{"compound": "FeNbP", "space_group": "F-43m, #216", "method": "PBEsol", "remark": "doubtful", "static dielectric constant": 39.1}
{"compound": "ordered Si0.125Ge0.875", "space_group": "P-4m2, #115", "method": "PBEsol", "volume [Å³ per atom]": 22.6}
{"compound": "TaZr2Si6", "space_group": "C222, #21", "method": "vdW-DF2", "formation energy [eV per atom]": -0.13}
{"compound": "Cu2Te2S", "space_group": "C2/m", "system": "+3% biaxial strain in the (001) plane", "method": "r2SCAN", "remark": "without LO-TO splitting", "highest zone-center phonon frequency [cm⁻¹]": 255}